First-principles data

| Compound | Space group | Functional | Result |
|---|---|---|---|
| NiGaSi | F-43m | DFT-r2SCAN | phonon-limited resistivity at 300 K along the best direction in r2SCAN 7.39 μΩ cm; ratio of the highest to the lowest resistivity by direction in r2SCAN 1; phonon-limited resistivity at 77 K by Ziman's formula 0.91 μΩ cm; rise of the phonon-limited resistivity with temperature at 300 K in r2SCAN 0.38 % per K; Drude lifetime of the electrons at 300 K in r2SCAN 11.1 fs; plasma energy in r2SCAN 7.73 eV |
| LiMgAg2 | Fm-3m | DFT-r2SCAN | phonon-limited resistivity at 300 K along the best direction in r2SCAN 6.00 μΩ cm; ratio of the highest to the lowest resistivity by direction in r2SCAN 1; phonon-limited resistivity at 77 K by Ziman's formula in r2SCAN 1.17 μΩ cm; rise of the phonon-limited resistivity with temperature at 300 K in r2SCAN 0.36 % per K; Drude lifetime of the electrons at 300 K in r2SCAN 11.9 fs; plasma energy in r2SCAN 8.30 eV |
| hexagonal TiB2 | - | DFT-r2SCAN | phonon-limited resistivity at 300 K along the best direction in r2SCAN 6.21 μΩ cm; ratio of the highest to the lowest resistivity by direction in r2SCAN 1.28; phonon-limited resistivity at 77 K by Ziman's formula in r2SCAN 0.18 μΩ cm; rise of the phonon-limited resistivity with temperature at 300 K 0.551 % per K; Drude lifetime of the electrons at 300 K in r2SCAN 51.6 fs; plasma energy in r2SCAN 3.76 eV |
| La2Ni2Zn | Immm | DFT-r2SCAN | phonon-limited resistivity at 300 K along the best direction in r2SCAN 56.91 μΩ cm |
| ThCo2B2N | I4/mmm | DFT-r2SCAN | phonon-limited resistivity at 300 K along the best direction in r2SCAN 19.25 μΩ cm |
| BaPd2Cd2 | I4/mmm | DFT-r2SCAN | phonon-limited resistivity at 300 K along the best direction in r2SCAN 10.55 μΩ cm; ratio of the highest to the lowest resistivity by direction in r2SCAN 2.01; phonon-limited resistivity at 77 K by Ziman's formula in r2SCAN 2.68 μΩ cm; rise of the phonon-limited resistivity with temperature at 300 K in r2SCAN 0.34 % per K; Drude lifetime of the electrons at 300 K 20.8 fs; plasma energy in r2SCAN 4.31 eV |
| Zr5Pb3O | P63/mcm | DFT-r2SCAN | phonon-limited resistivity at 300 K along the best direction in r2SCAN 48.26 μΩ cm; ratio of the highest to the lowest resistivity by direction in r2SCAN 4.76; phonon-limited resistivity at 77 K by Ziman's formula in r2SCAN 16.99 μΩ cm; rise of the phonon-limited resistivity with temperature at 300 K in r2SCAN 0.361 % per K; Drude lifetime of the electrons at 300 K in r2SCAN 5.9 fs; plasma energy in r2SCAN 2.85 eV |
| VP | P-6m2 | DFT-r2SCAN | phonon-limited resistivity at 300 K along the best direction in r2SCAN 17.48 μΩ cm; ratio of the highest to the lowest resistivity by direction in r2SCAN 1.95; phonon-limited resistivity at 77 K by Ziman's formula in r2SCAN 1.52 μΩ cm; rise of the phonon-limited resistivity with temperature at 300 K 0.44 % per K; Drude lifetime of the electrons at 300 K in r2SCAN 36.1 fs; plasma energy in r2SCAN 2.29 eV |
| BaPt3Be2 | P6/mmm | DFT-r2SCAN | phonon-limited resistivity at 300 K along the best direction in r2SCAN 5.35 μΩ cm; ratio of the highest to the lowest resistivity by direction in r2SCAN 3.82; phonon-limited resistivity at 77 K by Ziman's formula in r2SCAN 1.84 μΩ cm; rise of the phonon-limited resistivity with temperature at 300 K in r2SCAN 0.375 % per K; Drude lifetime of the electrons at 300 K 15.1 fs; plasma energy in r2SCAN 5.55 eV |
| Lu2IrPt | Fm-3m | DFT-r2SCAN | phonon-limited resistivity at 300 K along the best direction in r2SCAN 6.22 μΩ cm; ratio of the highest to the lowest resistivity by direction in r2SCAN 1; phonon-limited resistivity at 77 K by Ziman's formula in r2SCAN 1.38 μΩ cm; rise of the phonon-limited resistivity with temperature at 300 K in r2SCAN 0.341 % per K; Drude lifetime of the electrons at 300 K in r2SCAN 17.8 fs; plasma energy in r2SCAN 6.65 eV |
| AuCd3 | Pm-3m | DFT-r2SCAN | phonon-limited resistivity at 300 K along the best direction in r2SCAN 7.05 μΩ cm; ratio of the highest to the lowest resistivity by direction in r2SCAN 1; phonon-limited resistivity at 77 K by Ziman's formula in r2SCAN 1.62 μΩ cm; rise of the phonon-limited resistivity with temperature at 300 K in r2SCAN 0.34 % per K; Drude lifetime of the electrons at 300 K in r2SCAN 8.6 fs; plasma energy in r2SCAN 8.97 eV |
| CaPd5 | P6/mmm | DFT-r2SCAN | phonon-limited resistivity at 300 K along the best direction in r2SCAN 16.85 μΩ cm |
| YPt2Be2C | I4/mmm | DFT-r2SCAN | phonon-limited resistivity at 300 K along the best direction in r2SCAN 6.03 μΩ cm; ratio of the highest to the lowest resistivity by direction in r2SCAN 6.7; phonon-limited resistivity at 77 K by Ziman's formula in r2SCAN 1.38 μΩ cm; rise of the phonon-limited resistivity with temperature at 300 K in r2SCAN 0.389 % per K; Drude lifetime of the electrons at 300 K in r2SCAN 22.3 fs; plasma energy in r2SCAN 5.11 eV |
| L10 PtZn | - | DFT-r2SCAN | phonon-limited resistivity at 300 K along the best direction in r2SCAN 2.46 μΩ cm; ratio of the highest to the lowest resistivity by direction in r2SCAN 1.49; phonon-limited resistivity at 77 K by Ziman's formula in r2SCAN 0.60 μΩ cm; rise of the phonon-limited resistivity with temperature at 300 K in r2SCAN 0.35 % per K; Drude lifetime of the electrons at 300 K 26.8 fs; plasma energy in r2SCAN 7.61 eV |
| LaOsGe3 | I4mm | DFT-r2SCAN | phonon-limited resistivity at 300 K along the best direction in r2SCAN 23.11 μΩ cm |
| SrRuPH | P4/nmm | DFT-r2SCAN | phonon-limited resistivity at 300 K along the best direction in r2SCAN 18.73 μΩ cm; ratio of the highest to the lowest resistivity by direction in r2SCAN 8.84; phonon-limited resistivity at 77 K by Ziman's formula in r2SCAN 3.12 μΩ cm; rise of the phonon-limited resistivity with temperature at 300 K 0.40 % per K; Drude lifetime of the electrons at 300 K in r2SCAN 26.1 fs; plasma energy in r2SCAN 2.66 eV |
| MgRh4Al3 | I4/mmm | DFT-r2SCAN | phonon-limited resistivity at 300 K along the best direction in r2SCAN 2.74 μΩ cm |
| Ni5Al4Sn | P4/mmm | DFT-r2SCAN | phonon-limited resistivity at 300 K along the best direction in r2SCAN 9.13 μΩ cm; ratio of the highest to the lowest resistivity by direction in r2SCAN 1.56; phonon-limited resistivity at 77 K by Ziman's formula in r2SCAN 1.66 μΩ cm; rise of the phonon-limited resistivity with temperature at 300 K in r2SCAN 0.364 % per K; Drude lifetime of the electrons at 300 K in r2SCAN 12.4 fs; plasma energy in r2SCAN 6.16 eV |
| NiCuAl2Si2 | R3m | DFT-r2SCAN | phonon-limited resistivity at 300 K along the best direction in r2SCAN 5.40 μΩ cm; ratio of the highest to the lowest resistivity by direction in r2SCAN 1.1; phonon-limited resistivity at 77 K by Ziman's formula in r2SCAN 0.44 μΩ cm; rise of the phonon-limited resistivity with temperature at 300 K in r2SCAN 0.42 % per K; Drude lifetime of the electrons at 300 K in r2SCAN 25.0 fs; plasma energy in r2SCAN 5.93 eV |
| Sc3Be8P8 | P-3m1 | DFT-r2SCAN | phonon-limited resistivity at 300 K along the best direction in r2SCAN 23.51 μΩ cm; ratio of the highest to the lowest resistivity by direction in r2SCAN 8.42; phonon-limited resistivity at 77 K by Ziman's formula in r2SCAN 2.14 μΩ cm; rise of the phonon-limited resistivity with temperature at 300 K 0.453 % per K; Drude lifetime of the electrons at 300 K in r2SCAN 21.1 fs; plasma energy in r2SCAN 2.64 eV |
| TiAl2Ge | I4/mmm | DFT-r2SCAN | phonon-limited resistivity at 300 K along the best direction in r2SCAN 27.89 μΩ cm; ratio of the highest to the lowest resistivity by direction in r2SCAN 1.28; phonon-limited resistivity at 77 K by Ziman's formula in r2SCAN 3.49 μΩ cm; rise of the phonon-limited resistivity with temperature at 300 K in r2SCAN 0.39 % per K; Drude lifetime of the electrons at 300 K 12.5 fs; plasma energy in r2SCAN 3.46 eV |
| ScRu2Sn | Fm-3m | DFT-r2SCAN | phonon-limited resistivity at 300 K along the best direction in r2SCAN 31.88 μΩ cm; ratio of the highest to the lowest resistivity by direction in r2SCAN 1; phonon-limited resistivity at 77 K by Ziman's formula in r2SCAN 4.54 μΩ cm; rise of the phonon-limited resistivity with temperature at 300 K in r2SCAN 0.367 % per K; Drude lifetime of the electrons at 300 K in r2SCAN 10.2 fs; plasma energy in r2SCAN 3.88 eV |
| Ca3AlN | Pm-3m | DFT-r2SCAN | phonon-limited resistivity at 300 K along the best direction in r2SCAN 27.76 μΩ cm; ratio of the highest to the lowest resistivity by direction in r2SCAN 1; phonon-limited resistivity at 77 K by Ziman's formula 3.78 μΩ cm; rise of the phonon-limited resistivity with temperature at 300 K in r2SCAN 0.372 % per K; Drude lifetime of the electrons at 300 K in r2SCAN 12.7 fs; plasma energy in r2SCAN 3.73 eV |
| Mg2RhPd | Fm-3m | DFT-r2SCAN | phonon-limited resistivity at 300 K along the best direction in r2SCAN 3.85 μΩ cm; ratio of the highest to the lowest resistivity by direction in r2SCAN 1; phonon-limited resistivity at 77 K by Ziman's formula in r2SCAN 0.62 μΩ cm; rise of the phonon-limited resistivity with temperature at 300 K in r2SCAN 0.365 % per K; Drude lifetime of the electrons at 300 K in r2SCAN 39.0 fs; plasma energy in r2SCAN 5.71 eV |